Task: estimate the r2SCAN+rVV10 result for one Au adatom on strained Cu(111) (εxx = εyy = +3%).
Answer: d(ad–Cu), shortest, most stable site 2.50 Å, height above the topmost atom of the clean surface at the most stable adsorption site 1.95 Å, Bader partial charge at the energetically preferred site -0.36 e, adatom local spin magnetic moment, magnitude, by Hirshfeld analysis at the energetically most favourable site 0.00 μB and energy of the hcp hollow relative to the fcc hollow 0.024 eV

Task: estimate the PBEsol result for W on Rh(111)-supported pseudomorphic bilayer Cu (one adatom) (remark: a lower site may have been missed; functionals disagree on its spin; the added element's arrangement is assumed).
Answer: minimum adatom–Cu distance at the TS of the lowest-barrier hop 2.37 Å, Δz from the clean surface's topmost atom, at the saddle point of the hop with the lowest activation energy 1.59 Å, Bader charge in the transition state (TS) of the easiest hop 0.31 e and magnitude of the adatom's Hirshfeld spin moment at the transition state of the lowest-barrier hop 2.61 μB

Q: What does r2SCAN+rVV10 give for a single Ru adatom on one layer of pseudomorphic Cu on Pt(111) (remark: functionals disagree on its spin; the added element's arrangement is assumed)?
A: The minimum adatom–Cu distance at the TS of the lowest-barrier hop is 2.36 Å, the Δz from the clean surface's topmost atom, at the saddle point of the hop with the lowest activation energy is 1.63 Å, the Bader charge in the transition state (TS) of the easiest hop is 0.04 e and the magnitude of the adatom's Hirshfeld spin moment at the transition state of the lowest-barrier hop is 2.60 μB.